* α-cristobalite SiO2 (101) with silanol number αOH = 4.9 nm⁻² (single silanols), C atom (in a molecule with no bond to the surface; bonded to 3 H and N; one of 4 alike) of intact adsorbed Mo(NtBu)2(NMe2)2, surface coverage 0.61 nm⁻²: PBEsol ΔSCF on r2SCAN+rVV10 geometries (remark: its lab check passed, but had no case like this) core-level C 1s binding energy (from the vacuum level of the adsorbate-free surface, calibrated to one measured line) 291.17 eV
* (2×2)-O_hcp/Ru(0001) at θ_O = 0.25, C atom (bonded to 3 H and C; one of 2 alike) of intact adsorbed SiH3(NEt2), surface coverage 0.99 nm⁻²: RPBE ΔSCF on r2SCAN+rVV10 geometries (remark: its lab check passed, but had no case like this; at best metastable, as a reacted form is lower; the hole is probably overscreened in this small cell) core-level C 1s binding energy (from the Fermi level, calibrated to one measured line) 284.50 eV
* amorphous Si3N4 slab with 4.3 F/nm² and 4.3 NH/nm² on its surface, C atom (bonded to 3 H and Al; one of 3 alike) of intact adsorbed AlMe3, surface coverage 0.86 nm⁻²: PBEsol ΔSCF on r2SCAN+rVV10 geometries (remark: its lab check passed, but had no case like this; one small patch, and a learned potential made the glass; the surface is metastable, as it has a lower form) core-level C 1s binding energy (from the vacuum level of the adsorbate-free surface, calibrated to one measured line) 287.58 eV
* hydroxylated α-Al2O3(0001) surface with 15.3 bridging OH groups per nm², C atom (in a molecule with no bond to the surface; bonded to 3 H and N; one of 10 alike) of intact adsorbed Ta(NMe2)5, surface coverage 0.73 nm⁻²: HSE06 ΔSCF on r2SCAN+rVV10 geometries (remark: its lab check passed, but had no case like this) core-level C 1s binding energy (from the vacuum level of the adsorbate-free surface, calibrated to one measured line) 289.88 eV
* amorphous HfO2 with 6.7 F per nm², C atom (bonded to 3 H and Si; one of 2 alike) of intact adsorbed SiMe2(NMe2)2, coverage 0.84 per nm²: r2SCAN ΔSCF on r2SCAN+rVV10 geometries (remark: its lab check passed, but had no case like this; one small patch, and a learned potential made the glass; the surface is metastable, as it has a lower form) core-level C 1s binding energy (from the vacuum level of the adsorbate-free surface, calibrated to one measured line) 290.51 eV
* Mo(110)-(2×1) with 0.5 ML of O in threefold hollow sites, C atom (in C11H19O2; bonded to 4 C; one of 2 alike) of reacted 2,2,6,6-tetramethyl-3,5-heptanedione (enol) (split into C11H19O2 (on Mo) and H (on O)), surface coverage 0.55 nm⁻²: PBEsol ΔSCF on r2SCAN+rVV10 geometries (remark: its lab check passed, but had no case like this; other products may be lower) core-level C 1s binding energy (from the Fermi level, calibrated to one measured line) 285.55 eV